Computed values

| Formula | Symmetry | System | Theory | Remark | log10 of the diffusion coefficient in m²/s at 100 °C | log10 of the diffusion coefficient in m²/s at 400 °C | log10 of the diffusion coefficient in m²/s at 800 °C | Activation energy for diffusion from the Arrhenius slope at 400 °C [eV] | log10 of the diffusion pre-exponential factor D$_0$ (m²/s) at 400 °C |
|---|---|---|---|---|---|---|---|---|---|
| tetragonal Ru-Al compound Ru$_2$Al$_3$ | I4/mmm | diffusion of interstitial Ar, along [001], the slowest diffusion direction | r2SCAN + harmonic transition-state theory | not checked against measurements; the small cell strains the interstitial, raising its energy; the small cell strains the saddle, raising its energy; a lower path may have been missed; most of the impurity would be trapped at vacancies, so a measured diffusivity would be lower | -32.3 | -20.5 | -15.1 | 1.94 | -6.0 |
| orthorhombic ZrSi$_2$ (zirconium disilicide) | Cmcm | diffusion of interstitial F, fastest direction: [100] | RPBE + harmonic transition-state theory on rescaled r2SCAN geometries and vibrations | not checked against measurements; most of the impurity would be trapped at vacancies, so a measured diffusivity would be lower | -12.5 | -9.6 | -8.3 | 0.48 | -6.0 |